{"formula": "rock-salt tin antimonide", "sg": "Fm3̄m", "xc": "LAK", "mean Fermi speed [10⁵ m/s]": 13.52, "polycrystalline shear modulus in the Voigt-Reuss-Hill approximation [GPa]": 27.25, "aggregate Young's modulus Y (VRH) [GPa]": 67.84, "C11 [GPa]": 99.81, "C12 [GPa]": 16.55, "C44 [GPa]": 20.39}